Simulation summary

SnSi4C5 in R3m, rhombohedral
functional: PET-OMat-S (machine-learned potential)
formation energy from the elements: 0.06 eV/atom

Mo3PtTe8 in Pmm2, orthorhombic
functional: DFT-PBE
remark: doubtful: it includes the strain energy of another functional's geometry
formation energy from the elements: -0.17 eV/atom

GaAlSr6N6 in P-6, hexagonal
functional: PBE+D3(BJ)
formation energy from the elements: -0.83 eV/atom

Ga2TeSe in Cm
functional: DFT (LDA)
remark: doubtful: it includes the strain energy of another functional's geometry
formation energy from the elements: -0.42 eV/atom

B27 titanium monosilicide
functional: DFT (LDA)
remark: doubtful: it includes the strain energy of another functional's geometry
formation energy from the elements: -0.84 eV/atom
experiment: formation enthalpy = -39.2 kcal/mol (298 K)

Pb2Au2Cu2Zr3 in Amm2, orthorhombic
functional: DFT-PBEsol
formation energy from the elements: -0.22 eV/atom

Li16Nb2N8O in R-3
functional: MACE-MPA-0+D3(BJ) (machine-learned potential)
formation energy from the elements: -1.05 eV/atom

SnSiO4 in P2, monoclinic
functional: RPBE
remark: doubtful: it includes the strain energy of another functional's geometry
formation energy from the elements: -1.90 eV/atom

Sc2InAlO6 in Cm, monoclinic
functional: DFT-PBE
remark: doubtful: it includes the strain energy of another functional's geometry
formation energy from the elements: -2.78 eV/atom

ZrHfGe2Si2N8 in Pm, monoclinic
functional: PET-OMat-S+D3(BJ) (machine-learned potential)
formation energy from the elements: -0.88 eV/atom

PdSbSe in P213
functional: PET-MAD-S 1.6 (machine-learned potential)
formation energy from the elements: -0.44 eV/atom

ZnHgCdS3 in P3m1, trigonal
functional: DFT-PBEsol
formation energy from the elements: -0.50 eV/atom

Hf4Zr2Se11S, sheet
functional: DFT-PBE
remark: doubtful: it includes the strain energy of another functional's geometry
formation energy from the elements: -1.39 eV/atom

MoReS4 in Pmma
functional: vdW-DF2
formation energy from the elements: -0.73 eV/atom

Pt2Pd2SiGe3 in Pm, monoclinic
functional: LAK
remark: doubtful: it includes the strain energy of another functional's geometry
formation energy from the elements: -0.36 eV/atom

TaWS3Se in Pm, monoclinic
functional: PET-MAD-S 1.6 (machine-learned potential)
remark: doubtful: it includes the strain energy of another functional's geometry
formation energy from the elements: -1.00 eV/atom